Computed values

crystal; system; functional; remark; result
the reaction HCOOH* → COOH* + H* on Rh(211) precovered with 5.6 Cl per nm²; 1.07 nm² cell; optB88-vdW//rev-vdW-DF2; "the same calculation in rev-vdW-DF2 missed its lab check on clean surfaces' barriers; the barrier may be too high, as the path starts above the reactants' lowest state"; "activation energy from the adsorbed reactant 0.69 eV; ΔE_TS relative to the clean surface (gas-phase reference for both) 0.84 eV"
dissociation of adsorbed CH2OH into adsorbed CHOH and H on Ir(100); -; rev-vdW-DF2; "this method missed its lab check; the saddle is mainly another motion than the bond's breaking"; activation energy from the adsorbed reactant 0.34 eV